Computed values

Calculations on InGaZnO4 (R3m) with [Al_In] = 4.9×10²⁰ cm⁻³ (4% of all In sites) (crystalline, Ga and Zn in distinct layers, ordered neutral dopants, lattice constants fixed at pristine r2SCAN values, SOC neglected) with LAK on r2SCAN geometries (remark: not checked against measurements) yield an rms electron–impurity matrix element times supercell volume at momentum transfer 0.50 Å⁻¹, 0.80 eV from the band edge of 32 eV Å³.
With r2SCAN+rVV10, we obtain for the reaction O-H* + MoO2Cl2 → O-MoO2Cl* + HCl (first ligand exchange) on hydroxylated (010) surface of β-Ga2O3 with terminal and bridging OH densities of 5.8 and 5.8 nm⁻², respectively (1.37 nm² surface cell) (remark: not checked against measurements) an E_ads before reaction (negative = bound) of -1.64 eV, a net reaction energy including product desorption, from separated reactants to separated products of -0.94 eV, a ΔE_rxn from the separated reactants to the separated products, at the most favourable site found of -1.22 eV, a reaction energy to the adsorbed product state, referenced to the separated reactants, before desorption of -1.34 eV and a product desorption energy of 0.41 eV.
With rev-vdW-DF2, we obtain for SiH2CH3* on Ni/Si-terminated NiSi(111) a minimum Si-Si bond length between adsorbate and surface of 2.36 Å, a C–H bond length in the adsorbate of 1.10 Å, a C–Si bond length in the adsorbate of 1.88 Å and a Si–H bond length in the adsorbate of 1.50 Å.
With rev-vdW-DF2, we obtain for SiClOCH3(ads) on TaSi2(10-12) with Si termination a net Bader charge of the adsorbate of -0.69 e, an adsorbate-induced work function change, one adsorbate per 1.53 nm² of -0.25 eV and a highest-frequency harmonic mode of the adsorbate of 3060 cm⁻¹.
With r2SCAN+rVV10, we obtain for a cluster of 4 Ru atoms on the bare monoclinic HfO2(-111) surface (best structure from the search, no reaction with the substrate) (remark: this method missed its lab check) an E_f/atom, referenced to the bulk metal of 2.66 eV, an E_b/n relative to isolated gas-phase atoms (positive = bound) of 4.01 eV and an E_frag (2 + 2 atoms, fragments adsorbed) of 2.44 eV.
Calculations on Ca-doped tetragonal (P42/nmc) ZrO2 with Ca on 9.38% of cation sites and compensating vacancies on 4.69% of O sites (zero pressure, one Zr29Ca3O61 SQS) with GGA-PBEsol (remark: the same calculation in r2SCAN+rVV10 missed its lab check; the polar phase is strongly distorted) yield a relative energy with respect to the ferroelectric Pca2_1 phase of -53.1 meV per formula unit.
Calculations on the O-loss channel forming MoO2⁻ in DEA to gaseous MoO3 with PBE0-D3(BJ)//ωB97X-D3(BJ) (remark: not checked against measurements) yield a 0 K thermochemical threshold energy of 3.65 eV.
Calculations on gaseous Sr(C14H23)2(thf) (C14H23 has SMILES CC(C)c1cc(C(C)C)c(C(C)C)[cH-]1) (from the crystal with space group C2/c, 2 formula units per primitive cell) with rev-vdW-DF2 yield a dipole moment of 6.26 D, an average strontium–oxygen bond length of 2.589 Å and an average strontium–carbon bond length of 2.820 Å.
Calculations on Mg_Ge in diamond-cubic Ge with r2SCAN with HSE06 band edges (remark: a further charge may be stable; this method missed its lab check) yield a most positive stable charge state of 0.00 e and a lowest value of q among the stable charge states of -2 e.
Calculations on Au_Si in 4H-SiC (at the h site of Si, total magnetic moment 2 μ_B for q = -1 and 1 μ_B for q = -2) with HSE06 hybrid DFT (remark: such energies were too low in their lab check) yield a photon energy of vertical emission on electron capture at charge -1, if radiative of 0.75 eV, an E_opt (vertical), electron photoionization to the conduction band from charge -2 of 1.28 eV, an E_em for hole capture at q = -2 (vertical, if radiative) of 1.86 eV and a vertical photoionization energy for hole emission from charge state -1 of 2.39 eV.
Calculations on the reaction RuCp2* → Ru(Cp)* + (Cp)* on Ru(0001) precovered with 10.1 O per nm² (1.59 nm² cell) with harmonic transition-state theory on r2SCAN+rVV10//rev-vdW-DF2 (remark: the same calculation in rev-vdW-DF2 missed its lab check on clean surfaces' barriers; includes a transfer of charge that depends on the cell, and is probably overstated; DFT didn't follow the whole path; may be too fast, as any rise to the separated fragments isn't counted) yield a log₁₀ of the forward rate constant k_f (s⁻¹) at 200 °C of -6.1, a log₁₀ of the forward rate constant k_f (s⁻¹) at 300 °C of -2.8 and a log₁₀ of the forward rate constant k_f (s⁻¹) at 400 °C of -0.5.
With ωB97M-V//ωB97X-D3(BJ), we obtain for the gas-phase reaction Al(CH3CH(CH3)O)(CH3)2 + HOSiH2OSiH2OH → Al(OSiH2OSiH2OH)(CH3)2 + CH3CH(CH3)OH (path: proton relay through the neighboring OH; second reactant: a molecular model of a pair of neighbouring silanols; surface modeled: silica) (remark: not checked against measurements; the saddle lies below the separated products; the direct proton transfer may be lower) an activation enthalpy ΔH‡ at 298 K for the singlet pathway from isolated reactants of -105.3 kJ mol⁻¹.
Calculations on Si (space group Fd-3m) (under a constant hydrostatic pressure of 4 GPa) with GGA-PBEsol yield an a-axis lattice constant of 5.365 Å.
Calculations on the gas-phase dissociative ionization e⁻ + P(OEt)3 → P(OEt)2⁺ + OEt + 2 e⁻ with r2SCAN-D4//ωB97X-D3(BJ) (remark: not checked against measurements; a structure keeps a stray imaginary mode) yield a 0 K thermochemical threshold energy of 9.94 eV.
With r2SCAN meta-GGA, we obtain for a Zn atom (bonded to 4 O; 3.89 Å from the defect) at interstitial H (charge -1; as H on metal; nearest metals In at 1.8 Å, Ga at 2.2 Å, Zn at 2.3 Å, In at 3.1 Å and In at 3.3 Å) in amorphous In-Ga-Zn oxide (In:Ga:Zn = 3:1:2) (remark: not checked against measurements; a learned potential made the glass; usually not the lowest form at this charge; without the cell's charged background, about 0.2 eV higher per unit of positive charge; with the core hole its sign may differ) an initial-state Zn 1s core-level binding energy shift relative to the Zn average in the defect-free film of -0.07 eV and an initial-state Zn 1s core-level binding energy shift relative to the same atom in the defect-free structure of -0.22 eV.
Calculations on the reaction W(CO)6 → W(CO)5* + CO on amorphous Al2O3 surface bearing 7.2 OH groups per nm² (1.11 nm² supercell) with rev-vdW-DF2//r2SCAN+rVV10 (remark: r2SCAN+rVV10 missed its lab check on barriers; one patch of a glass that a learned potential made; other bonds change too; the slab has a lower form) yield a saddle-point energy relative to the isolated reactants of 0.69 eV.